DFT results

formula; symmetry; system; method; result
H₄GeNI₃; R3; -; HSE06+D3; mean atomic volume 25 Å3/atom
HgMg₂S₂Te; P3m1; ε_[0001] = -0.5%, uniaxial; revTPSS; "total energy per atom referenced to zero strain 0.115 meV per atom; uniaxial stress (tension positive) -0.268 GPa"